DFT results

compound & space group & case & method & remark & result \\
\hline
NbRu$_{3}$ & I4/mmm & - & hybrid DFT (HSE06) & - & density of electronic states g(E) within roughly 0.4 eV on either side of the Fermi level 0.774 states/eV per atom \\
Ba$_{2}$CaAu & P4/mmm & Cu on the Au site, sublattice concentration 1/8 & optB88-vdW & - & density of electronic states g(E) within roughly 0.4 eV on either side of the Fermi level 1.015 states/eV per atom \\
MgSc$_{2}$In & Fm$\bar{3}$m & neutral Mg vacancy defect, 32-site supercell & hybrid DFT (HSE06) & - & density of electronic states g(E) within roughly 0.4 eV on either side of the Fermi level 0.616 states/eV per atom \\
Pt$_{3}$Ag$_{2}$ & P1 & Pb on the Ag site (site 3 of 4), sublattice concentration 1/12 & r2SCAN+rVV10 & - & density of electronic states g(E) within roughly 0.4 eV on either side of the Fermi level 0.699 states/eV per atom \\
Pt$_{4}$SSe$_{4}$Te$_{3}$ & P1 & P on the Se site (site 4 of 4), sublattice concentration 1/8 & rev-vdW-DF2 & doubtful: the average over energy may be far from the value at the Fermi level itself, and can even change the other way & density of electronic states g(E) within roughly 0.4 eV on either side of the Fermi level 0.323 states/eV per atom \\
Ti$_{5}$NbC$_{3}$N$_{3}$ & P3m1 & - & hybrid DFT (HSE06) & - & density of electronic states g(E) within roughly 0.4 eV on either side of the Fermi level 0.278 states/eV per atom \\
Fe$_{13}$Si$_{2}$ & P$\bar{1}$ & Pb on the Si site, sublattice concentration 1/4 & DFT (PBEsol) & doubtful: it relaxed to a cell whose proportions differ from the given one's by over 8% & density of electronic states g(E) within roughly 0.4 eV on either side of the Fermi level 0.871 states/eV per atom; DOS spin polarization near E$_{F}$ 12.63 %; net magnetic moment of the simulation cell (spin only) 52.17 μB; maximum site-projected spin moment 2.393 μB \\
U$_{4}$B$_{3}$C$_{5}$ & Pmm2 & - & MS-B86bl & - & density of electronic states g(E) within roughly 0.4 eV on either side of the Fermi level 1.121 states/eV per atom \\